First-principles data

Experiment gives LiSrBO3 (P21/c) an optical gap of 5.81 eV (powder, Gd-doped phosphor study, sol-gel, diffuse reflectance). DFT-HSE06 gives LiSrBO3 [P21/c] a computed VBM–CBM gap of 6.23 eV.